DFT results

ZnSiN2 (P3m1) was studied in GGA-PBE, where its directionally averaged hole effective mass (harmonic mean) equals 0.584 m_0, its G_VRH equals 91.12 GPa, its modulus of elasticity (Hill average) equals 231.1 GPa, its C11 equals 298.8 GPa and its C12 equals 112.8 GPa.
Within LDA, ScSbSe2Te (R3m) is found to have a directionally averaged hole effective mass (harmonic mean) of 0.435 m_0.
Within GFN1-xTB (tight binding), ordered W0.75Mo0.25Se2 (P-6m2) (under biaxial strain of +0.5% in the (0001) plane) is found to have a directionally averaged hole effective mass (harmonic mean) of 0.766 m_0, an energy difference ΔE with respect to the unstrained lattice of 0.591 meV atom⁻¹ and an average in-plane normal stress (+ tensile, − compressive) of 0.946 GPa.
Within GGA-PBE, Tl12NFBr8 (P4/m) is found to have a directionally averaged hole effective mass (harmonic mean) of 0.452 m_0.
Within LAK, a 2D sheet of NbOBrI (ε_biax = +0.75% in plane) (remark: doubtful) is found to have a directionally averaged hole effective mass (harmonic mean) of 1.941 m_0.
Within rev-vdW-DF2, GeBi2Sb2Te7 (P3m1) (under biaxial strain of -0.8% in the (0001) plane) (remark: doubtful: the gap is so narrow that the bands may be inverted) is found to have a directionally averaged hole effective mass (harmonic mean) of 0.061 m_0.
orthorhombic lanthanum yttrium oxide was studied in r²SCAN (remark: doubtful), where its directionally averaged hole effective mass (harmonic mean) equals 2.123 m_0.
Within GGA-PBEsol, Ga5P2As2Sb (I-4m2) is found to have a directionally averaged hole effective mass (harmonic mean) of 0.101 m_0, a G_VRH of 43.15 GPa, a modulus of elasticity (Hill average) of 107.5 GPa, a C11 of 136.8 GPa and a C12 of 24.54 GPa.
SnGeSi2O8 (P2/m) (under biaxial strain of -0.75% in the (001) plane) was studied in GGA-PBEsol, where its directionally averaged hole effective mass (harmonic mean) equals 1.347 m_0, its energy difference ΔE with respect to the unstrained lattice equals 1.381 meV atom⁻¹ and its average in-plane normal stress (+ tensile, − compressive) equals -2.933 GPa.
Within GGA-PBEsol, InScLuN3 (Imm2) is found to have a directionally averaged hole effective mass (harmonic mean) of 0.599 m_0, a G_VRH of 118.8 GPa, a modulus of elasticity (Hill average) of 294.9 GPa, a ν_H of 0.241 and a longitudinal wave velocity of the polycrystalline aggregate of 6.418 km s⁻¹.
AlNaSTe (Pmm2) was studied in r²SCAN (remark: doubtful), where its directionally averaged hole effective mass (harmonic mean) equals 0.564 m_0.
hafnium(IV) nitride (I-43d) was studied in r²SCAN, where its directionally averaged hole effective mass (harmonic mean) equals 1.276 m_0.